compound, symmetry, case, method, remark, result
Ti2NbC, -, "(100)-oriented slab, ≈10-Å-thick layer, indices in the ordered crystal's lattice basis", DFT (r2SCAN), -, electron work function 4.02 eV
Ta2Ti5WMo4, I4/mmm, -, DFT (r2SCAN), -, D_calc 9.936 g/cc; mean NN distance 2.738 Å; unit-cell parameter a 4.514 Å; unit-cell edge length c 19.18 Å; W–neighbour distance averaged over the 8 closest atoms 2.802 Å; Ti–neighbour distance averaged over the 8 closest atoms 2.768 Å
monoclinic Hf2TaS4Se2, C2/m, "nanosheet, 1 layer thick", vdW-DF-cx, -, calculated bandgap energy 0.00 eV
ZrCo2Ni4, -, "(101)-oriented slab, ca. 11 Å thick, in the ordered crystal's own setting, outermost Ni sites occupied by Au", DFT (r2SCAN), doubtful: the cell isn't fully relaxed, electron work function 4.89 eV